Computed values

Calculations on NdCoGe₂ (space group Cmcm) with HISS yield a calculated energy band gap of 0.0 eV.
Calculations on Cu₄Rh₂TiAl₅ (space group I4/mmm) with r²SCAN yield a calculated density of 6.721 g/cm3, a mean nearest-neighbour distance of 2.554 Å, an a-axis lattice constant of 4.155 Å, a lattice parameter c of 18.39 Å, an average distance from Al to its 14 nearest neighbors of 2.750 Å and an average distance from Ti to its 14 nearest neighbors of 2.770 Å.
With BEEF-vdW, we obtain for WNiSi (space group Pnma) a DOS near EF (about ±0.4 eV) of 0.510 states/eV per atom.
Calculations on Ta₂W₄Ga₅B₃ (space group C2) with PBEsol yield an enthalpy of formation of 0.1 eV per atom.
With PBEsol, we obtain for a neutral native Sn interstitial (Snᵢ) in ZrMn₆GaSn₅ (space group P6̄m2) (vs. pure elements, 39 atoms/cell) a defect formation energy of 4.7 eV.
Calculations on a sheet of SrInBF6 (space group P1) (1 layer) with r2SCAN+rVV10 (remark: doubtful) yield a CBM depth below vacuum of 3.4 eV.
With PET-OMAD-S (machine-learned potential), we obtain for Pb on the In site (Pb_In) (5-fold site) in SrMgIn₃ (space group I4̄m2) (1 of 15 replaced) a substitution energy of 0.2 eV.
Calculations on ZnGeSbP (space group I212121) with rSCAN (remark: doubtful: it includes the strain energy of another functional's geometry) yield an excess enthalpy over a mechanical mixture of I4̄2d ZnGeP₂ and I4̄2d ZnGeSb₂ of 72.19 meV/atom.
Calculations on Pt₂Pd₃Cu (space group P4/mmm) with PET-MAD-S 1.6 (machine-learned potential) yield a lowest optical phonon frequency at Γ (imaginary shown as negative) of 57.33 cm⁻¹.
Calculations on the (101) surface of Nb4NiP (space group P4/mcc) (3.8 Å film) with r²SCAN yield a surface energy σ of 2.2 J/m^2.
Calculations on the neutral O vacancy (V_O) in Zr₆NO (space group P3̄1c) (vs. pure elements, 32 atoms/cell) with r²SCAN yield a defect formation energy of 6.3 eV.
Measurements on HgS (trigonal) find a band gap of 2.0 eV (approximate value). Calculations on HgS (space group P4₂/mnm) with HSE06 yield a calculated energy band gap of 0.5 eV.